Within GGA-PBEsol, Cu3Au-type PtNi$_{3}$ is found to have a D(E) averaged from about 0.4 eV below to about 0.4 eV above E$_{F}$ of 1.523 states/eV per atom, a spin polarisation near the Fermi level of -48.49 % and a largest single-site spin moment (m$_{max}$) of 0.668 μ_B.

Within SCAN, CoNiB2 in Amm2 is found to have a D(E) averaged from about 0.4 eV below to about 0.4 eV above E$_{F}$ of 0.443 states/eV per atom.

The Zr$_\text{Hf}$ defect in HfVCo$_{4}$ in F-43m, no. 216 (substitution level 1/4) was studied in LDA, where its D(E) averaged from about 0.4 eV below to about 0.4 eV above E$_{F}$ equals 1.651 states/eV per atom, its spin polarisation near the Fermi level equals -0.12 % and its largest single-site spin moment (m$_{max}$) equals 0.014 μ_B.

The V$_\text{Sc}^{0}$ defect in LaY$_{2}$ScP$_{4}$ in P2/m, no. 10 (32 atoms per supercell) was studied in HSE, where its D(E) averaged from about 0.4 eV below to about 0.4 eV above E$_{F}$ equals 0.279 states/eV per atom.

Within GGA-PBEsol, the Ag$_\text{Ir}$ defect (site 1 of 4) in ScTi$_{2}$Ir$_{9}$ in P4/mmm, no. 123 (doped with 5.56% silver) is found to have a D(E) averaged from about 0.4 eV below to about 0.4 eV above E$_{F}$ of 0.799 states/eV per atom.

The Ni$_\text{Cu}$ defect in L12 Pd$_{3}$Cu (substitution level 1/8) was studied in GGA-PBEsol (remark: doubtful), where its D(E) averaged from about 0.4 eV below to about 0.4 eV above E$_{F}$ equals 1.165 states/eV per atom.

Within HISS, Zr5Ag in P4/mmm is found to have a D(E) averaged from about 0.4 eV below to about 0.4 eV above E$_{F}$ of 0.819 states/eV per atom.

Within HSE, Mg7AgSi4 in Cm (middle pair) is found to have a D(E) averaged from about 0.4 eV below to about 0.4 eV above E$_{F}$ of 0.236 states/eV per atom.

Within LDA, Zr₂TiRuN₄ in P2₁/m, no. 11 is found to have a D(E) averaged from about 0.4 eV below to about 0.4 eV above E$_{F}$ of 0.277 states/eV per atom.

Hf$_{3}$NbAl$_{2}$C$_{2}$ in P3m1, no. 156 was studied in GGA-PBEsol, where its D(E) averaged from about 0.4 eV below to about 0.4 eV above E$_{F}$ equals 0.339 states/eV per atom.

Within HLE17, MnCr$_{2}$WO$_{8}$ in Cmmm, no. 65 is found to have a D(E) averaged from about 0.4 eV below to about 0.4 eV above E$_{F}$ of 0.269 states/eV per atom, a spin polarisation near the Fermi level of 99.87 % and a largest single-site spin moment (m$_{max}$) of 3.384 μ_B.

Within r²SCAN, a neutral Zr-on-Sc antisite (site 1 of 2) in Sc4ZrCu5 in P4/mmm (40-atom cell) is found to have a D(E) averaged from about 0.4 eV below to about 0.4 eV above E$_{F}$ of 0.782 states/eV per atom.

Within GGA-PBEsol, the V$_\text{Al}^{0}$ defect in BaLaAl$_{2}$Ge$_{2}$ in P-3m1, no. 164 (54 atoms per supercell) (remark: doubtful: the cells may differ in a second way, such as a distortion that only some of them made, so their differences needn't come from the stated change) is found to have a D(E) averaged from about 0.4 eV below to about 0.4 eV above E$_{F}$ of 0.474 states/eV per atom.

The Cr$_\text{Si}$ defect in dizirconium silicide in I4/mcm, no. 140 (substitution level 1/8) was studied in HSE, where its D(E) averaged from about 0.4 eV below to about 0.4 eV above E$_{F}$ equals 0.587 states/eV per atom.

IrPt$_{2}$Al$_{4}$ in C2/m, no. 12 was studied in optPBE-vdW, where its D(E) averaged from about 0.4 eV below to about 0.4 eV above E$_{F}$ equals 0.152 states/eV per atom.

Hf substituting for Nb (site 2 of 2) in Ta5Nb3C8 in R-3m (11.1% Hf) was studied in BEEF-vdW, where its D(E) averaged from about 0.4 eV below to about 0.4 eV above E$_{F}$ equals 0.330 states/eV per atom.

Within GGA-PBEsol, the Mg$_\text{Zn}^{0}$ defect in MgLaZn$_{2}$In in I-4m2, no. 119 (25 atoms per supercell) is found to have a D(E) averaged from about 0.4 eV below to about 0.4 eV above E$_{F}$ of 0.581 states/eV per atom.

Within optB86b-vdW, the V$_\text{Pd}^{0}$ defect (next to 4 Mg, 6 Pd and 4 Sc) in MgSc$_{2}$Pd$_{3}$ in P4/mmm, no. 123 (24 atoms per supercell) is found to have a D(E) averaged from about 0.4 eV below to about 0.4 eV above E$_{F}$ of 0.578 states/eV per atom.

Within vdW-DF-C09, La2Pd3CuAl4 in P-4m2 is found to have a D(E) averaged from about 0.4 eV below to about 0.4 eV above E$_{F}$ of 0.725 states/eV per atom.

Within MS-PBEl, LaYPS in R3m, no. 160 is found to have a D(E) averaged from about 0.4 eV below to about 0.4 eV above E$_{F}$ of 0.346 states/eV per atom.

Within HSE, NpOS in P4/nmm (remark: doubtful) is found to have a D(E) averaged from about 0.4 eV below to about 0.4 eV above E$_{F}$ of 0.569 states/eV per atom and a spin polarisation near the Fermi level of 99.90 %.

Within r2SCAN+SOC, Ag₂CuSnSe₄ in I4̄, no. 82 is found to have a D(E) averaged from about 0.4 eV below to about 0.4 eV above E$_{F}$ of 0.542 states/eV per atom.

Within HSE, Bi substituting for Pd in PdSe2 in Pa-3 (1 in 8) is found to have a D(E) averaged from about 0.4 eV below to about 0.4 eV above E$_{F}$ of 0.415 states/eV per atom.

The C$_\text{O}$ defect in niobium(II) oxide in Pm-3m, no. 221 (substitution level 1/12) was studied in GGA-PBEsol, where its D(E) averaged from about 0.4 eV below to about 0.4 eV above E$_{F}$ equals 0.327 states/eV per atom.